Q: What does GGA-PBEsol give for Co2Ru2NbTi [Imm2]?
A: The lowest zone-centre optic mode frequency (negative when imaginary) is -106.1 cm^-1.

Q: What does GGA-PBEsol give for Pd5S [C2/m]?
A: The lowest zone-centre optic mode frequency (negative when imaginary) is -118.1 cm^-1.

Task: estimate the LDA+U result for ScKTe4 [P4/nbm].
Answer: lowest zone-centre optic mode frequency (negative when imaginary) 54.01 cm^-1

Q: What does MACE-MPA-0 (machine-learned potential) give for ZnCu2GeS4 [Ama2]?
A: The lowest zone-centre optic mode frequency (negative when imaginary) is -33.69 cm^-1.